| compound | case | functional | remark | result |
|---|---|---|---|---|
| SiHCl2 on Si-terminated TaSi2(10-12) with 7.9 Br atoms per nm² preadsorbed | 1.53 nm² of surface per periodic cell | rev-vdW-DF2 | the surface itself rearranges; the layer rearranges into a higher form than its reference, and a lower one may exist; the layer has a lower arrangement that the search missed; may include a further rebuilding of the surface | shortest Si-Si bond length at the adsorbate/surface interface 2.42 Å; maximum Cl-Si bond length within the adsorbate 2.08 Å; length of the Si–H bond in the adsorbed state 1.48 Å |
| SiH3SiH2SiH2 on Si-terminated NiSi2(111) with 8.7 Cl atoms per nm² preadsorbed | 1.15 nm² of surface per periodic cell | rev-vdW-DF2 | the surface itself rearranges; the layer rearranges into a higher form than its reference, and a lower one may exist | shortest Si-Si bond length at the adsorbate/surface interface 2.39 Å; length of the Si–H bond in the adsorbed state 1.49 Å; longest intra-adsorbate Si-Si bond length 2.35 Å |